Simulation summary

r2SCAN gives ScNbB4 (P6/mmm) (spin-orbit: if heavy) an electrical resistivity of a square nanowire 8 nm wide at 300 K (r2SCAN, with any SOC correction) of 23.8 uOhm cm.
r2SCAN gives Ca2BN2 (R-3m) (spin-orbit: if heavy) an electrical resistivity of a square nanowire 8 nm wide at 300 K (r2SCAN, with any SOC correction) of 43.6 uOhm cm and a phonon-limited resistivity–density product at 300 K of 57.6 μΩ cm g/cm³.
r2SCAN predicts that ScTi2B6 (R-3m) (spin-orbit: if heavy) has an electrical resistivity of a square nanowire 8 nm wide at 300 K (r2SCAN, with any SOC correction) of 20.6 uOhm cm.
r2SCAN predicts that Zr5Al2SiN (Cc) has an electrical resistivity of a square nanowire 8 nm wide at 300 K (r2SCAN, with any SOC correction) of 144.6 uOhm cm, a τ_Drude (300 K, r2SCAN, SOC-corrected where applicable) of 4.6 fs, a phonon contribution to the resistivity at 77 K from Ziman's formula with the r2SCAN functional and any spin-orbit coupling (SOC) correction of 42.15 uOhm cm, a plasma frequency ω_p (r²SCAN, with any spin-orbit correction) of 2.26 eV, a phonon-limited TCR at 300 K (r2SCAN, including any SOC correction) of 0.351 % per K and a resistivity along the most resistive direction divided by that along the least resistive (r²SCAN, any spin-orbit correction included) of 2.33.